Simulation summary

Q: What does PBEsol give for AgNiIn3 [P3m1]?
A: The B0 is 86 GPa.

Task: estimate the PBEsol result for SrLi3 [Pm-3m].
Answer: B0 13 GPa

Task: estimate the PET-OMAD-S (machine-learned potential) result for Al5P4As [Imm2].
Answer: B0 79 GPa

Task: estimate the PET-OMat-S (machine-learned potential) result for GaAl4P2As3 [R3m].
Answer: B0 71 GPa

Task: estimate the r2SCAN result for NbNi2 [Immm].
Answer: B0 143 GPa

Q: What does EAM (force field) give for Ti2CuAl5 [Cmmm]?
A: The B0 is 66 GPa.

Q: What does PBEsol give for GaAl2BN4 [I-4]?
A: The B0 is 231 GPa.

Q: What does SevenNet-l3i5 (machine-learned potential) give for GdScO2 [R-3m]?
A: The B0 is 89 GPa.

Task: estimate the PBEsol result for Zn3GaN4 [P-43m].
Answer: B0 156 GPa

Q: What does SevenNet-0 (machine-learned potential) give for Cu2Ga2SO3 [Cm]?
A: The B0 is 85 GPa.

Q: What does HISS give for AgCuAsO4 [I-4] (remark: doubtful: it relaxed to a cell whose proportions differ from the given one's by over 8%)?
A: The B0 is 62 GPa.

Task: estimate the HSE06 result for BaLiCu2 [R3m].
Answer: B0 28 GPa